Experiment gives In2O3 (R-3c) a = 5.49, c = 14.52 Å (corundum type) and a density of 7.311 g/cm³ (hexagonal). DFT-PBE predicts that rhombohedral In2O3 has a lattice constant a of 5.578 Å, a lattice constant c of 14.75 Å, a density of 6.959 g/cm³, a mean distance to the nearest neighbour of 2.156 Å and a shortest distance between two atoms of 2.156 Å.

DFT-PBE gives Cr2CO [P-6m2] (remark: doubtful) a bulk modulus of 290 GPa.

DFT-r2SCAN predicts that a rhombohedral Ge3C(11-20) slab [No. 160] (d_slab = 5.5 Å) has a work function of 4.8 eV.

DFT (LDA) gives a neutral Cu interstitial in rhombohedral Sb2Se3 [R-3m] (35-atom cell, Sb-rich) (remark: doubtful) a formation energy of 1.0 eV.

DFT-r2SCAN gives a hexagonal HfGa(11-20) slab [No. 187] (d_slab = 9.4 Å) (remark: doubtful: it includes the strain energy of another functional's geometry) a surface energy of 1.4 J/m2.

DFT-r2SCAN gives Ca4Zr4S7O5 [P1] (remark: doubtful) a hole mass (harmonic mean over directions) of 2.326 m_e.

DFT-PBEsol predicts that a N substitutional on O (NO) (next to 2 Nb) in orthorhombic K2SbNbO6 [No. 38] (8.33% N doping) has a calculated gap between filled and empty levels of 0.000 eV.

revTPSS gives monoclinic TaWO3 [No. 8] a density of states within about 0.4 eV of the Fermi level of 0.308 states/eV per atom.